First-principles data

Task: estimate the LAK on r2SCAN geometries result for an O atom (bonded to 1 In and 2 Ga; 3.73 Å from the defect) at an O vacancy (charge 0; the missing O was bonded to 1 In, 1 Ga and 2 Zn; nearest metals Ga at 1.5 Å, In at 1.9 Å, Zn at 2.4 Å, Zn at 2.5 Å and Zn at 3.6 Å) in low-density a-InGaZnO4 model with ρ = 5.24 g·cm⁻³ (remark: such values missed their lab check; a learned potential made the glass).
Answer: ¹⁷O quadrupolar coupling constant C_Q 3.11 MHz